* AgCu3, (110) thin film, thickness ≈ 8 Å, indexed as {100} in the underlying cubic cell: HSE06 hybrid DFT calculated VBM–CBM gap 0.0 eV
* triclinic Al2NP in P1, No. 1: HSE06 hybrid DFT calculated VBM–CBM gap 0.9 eV
* monoclinic CaPb3Ag4Bi4 in Cm, No. 8: HSE06 hybrid DFT calculated VBM–CBM gap 0.0 eV
* MgSnGe2O6 in C2/c, (001) surface, 8.0 Å film: r²SCAN+rVV10 calculated VBM–CBM gap 2.8 eV
* rhombohedral NaLi3Au4Br8 in R-3m, No. 166: RS-DDH calculated VBM–CBM gap 4.6 eV
* Ni2As in Fm-3m, (111) surface, 15.6 Å film: BLYP calculated VBM–CBM gap 0.0 eV
* monoclinic AgNCO in P21/m, No. 11: vdW-DF-C09 calculated VBM–CBM gap 3.1 eV
* rhombohedral YScAsTe in R3m, No. 160, (11-20) facet, 4.0 Å thick film: DFT (PBEsol) calculated VBM–CBM gap 0.0 eV